First-principles data

Calculations on the (010) facet of PtNiGeSi in Pmc2₁, no. 26 (5.9 Å slab) with PBE yield a density of states within about 0.2 eV of the Fermi energy of 0.626 states/eV per atom.

With PBE, we obtain for the (010) facet of NbMnB₂ in Amm2, no. 38 (6.4 Å slab) a density of states within about 0.2 eV of the Fermi energy of 0.634 states/eV per atom, a spin polarisation of the electronic states near the Fermi level of -20.88 % and a maximum site-projected spin moment of 3.081 μB.

With WC, we obtain for a (111)-oriented film of MnNi₃ (approximately 8 Å thick) a density of states within about 0.2 eV of the Fermi energy of 1.133 states/eV per atom, a spin polarisation of the electronic states near the Fermi level of -16.92 % and a maximum site-projected spin moment of 3.685 μB.

Calculations on an isolated sheet of ScSbSeTe₂ in R3m, no. 160 (3 ML) with optB88-vdW (remark: doubtful) yield a density of states within about 0.2 eV of the Fermi energy of 0.216 states/eV per atom.